r²SCAN run on wolframite-type ScTaO4 (P2/c) finished: mean distance from Sc to its 8 nearest neighbours = 2.397 Å
HSE run on β-NaN3, (10-10) facet, 7.4 Å film finished: surface energy = 0.42 J/m²
r²SCAN run on Ti4NiPt3Ge4 (P-43m) finished: energy of formation = -0.91 eV per atom
GGA-PBEsol run on Sr2N2Cl (C2/c) (remark: without LO-TO splitting) finished: top optical phonon = 1292 cm⁻¹
HSE03 run on HfTaVC2 (R3m), (11-20) facet, 9.3 Å film finished: density of states within about 0.2 eV of the Fermi level = 0.346 states/eV per atom
HSE run on Au2Ag2Ga (C2/c) finished: volume = 17.3 Å³ per atom
r²SCAN+D3(BJ) run on Hf2VSnS8 (P2/m), 2D sheet, 1 layer finished: electron affinity = 6.23 eV
r²SCAN run on V2Pt2SSe7 (Pm), I substituting for Se (site 2 of 7), 1 in 14 (remark: doubtful: it includes the strain energy of another functional's geometry) finished: substitution energy = -0.07 eV
r²SCAN+D3(BJ) run on Hf2Ti4In3 (C2/m), (100) surface, 20.7 Å film finished: density of states within about 0.2 eV of the Fermi level = 0.831 states/eV per atom
HISS+SOC run on Y3CoTe (P21/m), (010) facet, 5.8 Å film finished: density of states within about 0.2 eV of the Fermi level = 0.703 states/eV per atom
r²SCAN run on LiHfPtAl (F-43m), neutral vacant Li site (Va_Li), 32-atom cell finished: calculated widest gap near the Fermi level = 1.448 eV, calculated gap between filled and empty levels = 0.000 eV
HSE run on ordered Mg0.25Cd0.75S0.5Se0.5 (R3m), (11-20) facet, 6.3 Å film finished: ionization potential = 6.35 eV
HSE run on ordered W1.5Mo0.5Cr (P4/mmm), (110) facet, 6.5 Å film finished: work function = 4.90 eV
mTASK run on matlockite-type BiOBr, 2D sheet, 3 layers finished: ionization potential = 7.60 eV [experiment: BiOBr (P4/nmm): ionisation energy = 5.94 eV (as-prepared powder, UPS)]
r²SCAN+SOC run on Mg4Pt3 (R-3m) finished: calculated band gap = 0.00 eV
vdW-DF2 run on ZrS3, sheet finished: ionization potential = 6.42 eV
HSE run on Cu2As2O7 (C2/c) (remark: not the ground state) finished: calculated widest gap near the Fermi level = 3.303 eV, calculated gap between filled and empty levels = 3.303 eV, largest spin moment on one atom = 0.801 μB
r²SCAN run on Fe2Si (P-3m1), Bi replacing Si (Bi_Si), 1 in 12 finished: density of states within about 0.4 eV of the Fermi level = 0.656 states/eV per atom, spin polarisation near the Fermi level = -33.65 %, net spin moment of the cell = 49.68 μB, largest spin moment on one atom = 2.793 μB
LDA run on TiFeIrGa (F-43m), Ru substituting for Ir, 1 in 8 (remark: doubtful: it includes the strain energy of another functional's geometry) finished: substitution energy = 0.43 eV
HSE run on Ti2Ir6B (Fm-3m), neutral vacant B site (Va_B), 36-atom cell, from the pure elements (remark: doubtful: it includes the strain energy of another functional's geometry) finished: defect formation energy = 0.57 eV
SevenNet-l3i5 (machine-learned potential) run on In3Al6BC2 (C2/m) finished: energy of formation = 0.14 eV per atom
HSE run on Pd3Te4 (Fd-3m), S replacing Te (S_Te), 12.5% S finished: density of states within about 0.4 eV of the Fermi level = 0.421 states/eV per atom
r²SCAN run on CsGaS3 (P21/c), Ge replacing Ga (Ge_Ga), 1 in 8 finished: substitution energy = 2.23 eV
HSE run on Eu2CN2Cl2 (C2/m), (100) surface, 4.7 Å film finished: calculated band gap = 2.54 eV